## As$_2$K$_2$Ti in #72, Sc substituting for Ti, 1 of 6 replaced
hybrid DFT (HSE06) results
calculated largest eigenvalue gap in the neighborhood of the Fermi level: 0.986 eV
calculated E$_{LUMO}$ − E$_{HOMO}$: 0.000 eV